Simulation summary

| Compound | Symmetry | Theory | Result |
|---|---|---|---|
| tetragonal ordered Hg0.5Cd0.25Zn0.25S | I-42m | r²SCAN+rVV10 | theoretical density 6.19 g cm⁻³; formation energy ΔEcp relative to the most competing phases 29 meV atom⁻¹; cohesive energy 2.63 eV/atom |
| Heusler LiAg2Sn(110) slab | - | r²SCAN | surface energy σ 0.69 J/m^2 |
| monoclinic Li8(NO3)6(O2) | P2_1/c | r²SCAN+rVV10 | theoretical Eg 0.34 eV |
| monoclinic zinc scandium hafnium nitride ZnSc8Hf6N15 | C2/m | r²SCAN, for the best-conducting or the mean polarisation | Epl of the lowest plasmon mode (best-conducting or average polarization) 2.05 eV |